Computed values

hexagonal MoWTa<sub>2</sub>N<sub>4</sub> [No. 187], neutral point defect V<sub>Mo</sub>, 32-atom cell, from the pure elements by SevenNet-0 (machine-learned potential) → ΔE<sub>f</sub> 0.87 eV
tetragonal SnO, nanosheet, 4 layers by PBE+D3(BJ) → cleavage energy 0.57 J/m2
Na3LiGa4S8 [P-4] by LDA → hole effective mass m<sub>h</sub>* harmonically averaged over directions 0.603 m₀
InGaAl2N4 [P-42m], Si substituting for N, 1 in 16 by PBE0@PBE (remark: doubtful) → theoretical maximum gap around the Fermi energy 1.394 eV, theoretical energy separation between the highest filled and lowest empty states 1.394 eV
tetragonal GaNaSe<sub>2</sub> [No. 140], (101) facet, 4.9 Å film by PBE0@PBE → theoretical VBM–CBM gap 3.44 eV
trigonal Ga<sub>3</sub>InS<sub>4</sub> [No. 156], point defect Te<sub>S</sub> (site 2 of 4), 1 in 16 by r2SCAN+D3(BJ) → unit-cell parameter a 3.675 Å, unit cell dimension c 15.91 Å, avg. dopant–NN distance (3 neighbors) 2.601 Å, volumetric strain based on volume per atom 3.159 %
AgCuPO4 [P21/c], neutral Cu vacancy, 28-atom cell by PBEsol (remark: doubtful: the cells may be in different spin or electronic states, so their differences needn't come from the stated change) → theoretical maximum gap around the Fermi energy 1.617 eV
rhombohedral Ni<sub>3</sub>C, (10-10) facet, 6.5 Å film by r²SCAN (remark: doubtful) → electronic density of states near the Fermi level (within about 0.2 eV) 0.540 states/eV per atom
monoclinic FeC<sub>2</sub>N<sub>2</sub>Te<sub>2</sub> [No. 12] by LDA → atomic volume 17.6 Å3/atom
orthorhombic FeTeS [No. 31], (100) facet, 5.4 Å film by PBEsol (remark: doubtful) → γ<sub>surf</sub> 1.21 J/m2
rhombohedral TiCs<sub>2</sub>Cl<sub>3</sub>Br<sub>3</sub> [No. 160], (11-20) facet, 11.1 Å film by HSE06 → theoretical VBM–CBM gap 2.92 eV
monoclinic K<sub>6</sub>Si<sub>2</sub>O<sub>7</sub> [No. 14], neutral point defect V<sub>K</sub> (site 1 of 3), 30-atom cell by WC → net magnetic moment of the simulation cell (spin only) 1 μ_B, maximum spin magnetic moment on a single atom 0.113 μ_B